Calculations on rhombohedral NaAg₂PuCl₆ (R3̄) with r²SCAN+rVV10 yield a sizes of spin moments (with spin-orbit coupling, Pu) of 4.54 μB and a net spin moment (with spin-orbit coupling) of 4.85 μB per formula unit.

Calculations on ClO$_{3}$PuTi (C2/m) with r²SCAN yield a sizes of spin moments (with spin-orbit coupling, Pu) of 4.09 μB and a net spin moment (with spin-orbit coupling) of 4.85 μB per formula unit.

Calculations on BiLi$_{2}$NpTe$_{4}$ (P2/m) with r²SCAN+rVV10 yield a sizes of spin moments (with spin-orbit coupling, Np) of 3.69 μB.

Calculations on C$_{18}$H$_{20}$B$_{2}$F$_{6}$MnN$_{12}$Sb (P$\bar{1}$) with r²SCAN+rVV10 yield a sizes of spin moments (with spin-orbit coupling, Mn) of 1.61 μB and a net spin moment (with spin-orbit coupling) of 2.00 μB per formula unit.

Calculations on CuGa$_{2}$PtTi$_{2}$ (P$\bar{6}$m2) with r²SCAN yield a sizes of spin moments (with spin-orbit coupling, Ti) of 0.63 μB and a net spin moment (with spin-orbit coupling) of 1.65 μB per formula unit.

Calculations on K3Sr2UTe6 (C2/m) with r²SCAN+rVV10 yield a sizes of spin moments (with spin-orbit coupling, U) of 1.52 μB.

Calculations on CoCr$_{3}$Ir$_{4}$ (I4/mmm) with r²SCAN yield a sizes of spin moments (with spin-orbit coupling, Co) of 1.84 μB and a sizes of spin moments (with spin-orbit coupling, Ir) of 0.15 μB.

With r²SCAN, we obtain for Fe$_{9}$Hf$_{2}$Zr (R$\bar{3}$m) a sizes of spin moments (with spin-orbit coupling, Hf) of 0.57 μB, a sizes of spin moments (with spin-orbit coupling, Zr) of 0.61 μB and a net spin moment (with spin-orbit coupling) of 17.95 μB per formula unit.

Calculations on Nb2CoIr9 (P4/mmm) with r²SCAN yield a sizes of spin moments (with spin-orbit coupling, Co) of 2.19 μB.

Calculations on Br$_{6}$PuTi (C2/m) with r²SCAN+U+rVV10 yield a sizes of spin moments (with spin-orbit coupling, Pu) of 4.65 μB, a sizes of spin moments (with spin-orbit coupling, Ti) of 0.90 μB and a net spin moment (with spin-orbit coupling) of 5.86 μB per formula unit.

Calculations on CrSe$_{3}$TlZn (P2$_{1}$/m) with r²SCAN yield a sizes of spin moments (with spin-orbit coupling, Cr) of 2.97 μB.

With r²SCAN+U, we obtain for Br$_{4}$Fr$_{2}$O$_{2}$Pu (P2$_{1}$/c) a sizes of spin moments (with spin-orbit coupling, Pu) of 1.51 μB and a net spin moment (with spin-orbit coupling) of 1.86 μB per formula unit.